Simulation summary

- AlO(OH) in Cmc21: r2SCAN+rVV10 and r2SCAN (remark: signs depend on the cell's orientation) piezoelectric strain coefficient (d15) -0.5 pC/N, piezoelectric strain coefficient (d24) -9.3 pC/N, piezoelectric strain coefficient (d31) -0.2 pC/N, piezoelectric strain coefficient (d32) -5.6 pC/N, piezoelectric strain coefficient (d33) -0.2 pC/N
- B8O in Cm: r²SCAN (remark: signs depend on the cell's orientation) piezoelectric strain coefficient (d11) 0.0 pC/N, piezoelectric strain coefficient (d12) 0.0 pC/N, piezoelectric strain coefficient (d13) 0.0 pC/N, piezoelectric strain coefficient (d15) 0.0 pC/N, piezoelectric strain coefficient (d24) 1.3 pC/N, piezoelectric strain coefficient (d26) -0.2 pC/N
- Li2In2GeS6 in Cc: r²SCAN (remark: signs depend on the cell's orientation) piezoelectric strain coefficient (d31) 1.6 pC/N, piezoelectric strain coefficient (d32) 2.3 pC/N, piezoelectric strain coefficient (d33) -4.8 pC/N, piezoelectric strain coefficient (d35) -2.4 pC/N
- magnesium cadmium oxide (MgCdO2) in Cm, no. 8: r²SCAN (remark: signs depend on the cell's orientation) piezoelectric strain coefficient (d31) -3.0 pC/N, piezoelectric strain coefficient (d32) 6.2 pC/N, piezoelectric strain coefficient (d33) -2.4 pC/N, piezoelectric strain coefficient (d35) 10.1 pC/N
- AgAlGeS4 in I-4, no. 82: r²SCAN (remark: signs depend on the cell's orientation) piezoelectric strain coefficient (d14) -5.9 pC/N, piezoelectric strain coefficient (d15) -4.3 pC/N, piezoelectric strain coefficient (d31) 0.2 pC/N, piezoelectric strain coefficient (d36) -8.8 pC/N
- LiAlSi in F-43m: r²SCAN (remark: signs depend on the cell's orientation) piezoelectric strain coefficient (d14) 7.3 pC/N
- lithium magnesium aluminum hydride (LiMgAlH6) in P321, no. 150: r²SCAN (remark: signs depend on the cell's orientation) piezoelectric strain coefficient (d11) -0.2 pC/N, piezoelectric strain coefficient (d14) -2.9 pC/N
- GeO2 in Ama2: r²SCAN (remark: signs depend on the cell's orientation) piezoelectric strain coefficient (d15) -7.7 pC/N, piezoelectric strain coefficient (d24) 12.6 pC/N, piezoelectric strain coefficient (d31) -1.2 pC/N, piezoelectric strain coefficient (d32) 2.8 pC/N, piezoelectric strain coefficient (d33) -1.2 pC/N
- 24R-SiC in R3m: r²SCAN (remark: signs depend on the cell's orientation) piezoelectric strain coefficient (d15) 0.2 pC/N, piezoelectric strain coefficient (d22) 0.0 pC/N, piezoelectric strain coefficient (d31) 0.0 pC/N, piezoelectric strain coefficient (d33) 0.0 pC/N
- RbGe3NbO9 in P-6c2, no. 188: r²SCAN (remark: signs depend on the cell's orientation) piezoelectric strain coefficient (d22) -0.3 pC/N
- magnesium zinc telluride (MgZn3Te4) in I-42m, no. 121: r2SCAN+rVV10 and r2SCAN (remark: signs depend on the cell's orientation) piezoelectric strain coefficient (d14) -0.2 pC/N, piezoelectric strain coefficient (d36) 0.1 pC/N
- tantalum ruthenium arsenide (TaRuAs) in F-43m, no. 216: r²SCAN (remark: signs depend on the cell's orientation) piezoelectric strain coefficient (d14) -4.7 pC/N
- lanthanum aluminum tungsten oxide (LaAlWO6) in P312, no. 149: r²SCAN (remark: signs depend on the cell's orientation) piezoelectric strain coefficient (d14) -20.2 pC/N, piezoelectric strain coefficient (d22) -3.5 pC/N
- mercury zinc sulfide (HgZn2S3) in Fdd2, no. 43: r²SCAN (remark: signs depend on the cell's orientation) piezoelectric strain coefficient (d15) -7.7 pC/N, piezoelectric strain coefficient (d24) 8.4 pC/N, piezoelectric strain coefficient (d31) -4.3 pC/N, piezoelectric strain coefficient (d32) 3.9 pC/N, piezoelectric strain coefficient (d33) 0.2 pC/N
- YAgSe2 in P212121: r²SCAN (remark: signs depend on the cell's orientation) piezoelectric strain coefficient (d14) 1.4 pC/N, piezoelectric strain coefficient (d25) -1.4 pC/N, piezoelectric strain coefficient (d36) -5.1 pC/N
- magnesium telluromolybdate in P21212, no. 18: r2SCAN+rVV10 and r2SCAN (remark: signs depend on the cell's orientation) piezoelectric strain coefficient (d14) 1.2 pC/N, piezoelectric strain coefficient (d25) -4.0 pC/N, piezoelectric strain coefficient (d36) -0.7 pC/N